First-principles data

At the BEEF-vdW level, Cs2TiMo3O12 (space group R3) shows a density of 4.53 g/cm³.
At the HSE level, Ge1 Hg1 Te5 (space group I-4) shows a calculated band gap of 0.86 eV.
According to r2SCAN+rVV10, Ba1 H1 O2 Sc1 (space group P4/mmm) has a change of the mean refractive index with pressure of 2.20 10⁻³ per GPa, a largest stress-optic coefficient of 2.89 per TPa, a largest acousto-optic figure of merit for longitudinal sound of 0.84 10⁻¹⁵ s³/kg and a largest Brillouin figure n⁷p²/ρv of 65.0 10⁻⁹ m² s/kg.
At the HSE06 with spin-orbit coupling level, Cs1 H3 Pb1 (space group Pm-3m) shows a band gap by HSE06 with spin-orbit coupling of 0.28 eV and a topological band gap by HSE06 of 0.00 eV.